formula  symmetry  functional  ΔEf [eV/atom]
AgCd6O8Tl  Fm-3m, no. 225  r2SCAN  -1.1
AuSbSr  I41md, no. 109  r2SCAN+rVV10  -0.9
Ba3HfSe5  C2/c, no. 15  r2SCAN  -2.1
Sn3Te2S10  P-1  r2SCAN+rVV10  -0.3
BiRh3S6  R-3, no. 148  r2SCAN+rVV10  -0.5
MgO6Sc2Zr  Ibca, no. 73  r2SCAN  -3.6
AlBa2MnN3  P-1, no. 2  r2SCAN  -0.9
BiCrMg2  P4/nmm, no. 129  r2SCAN+rVV10  0.1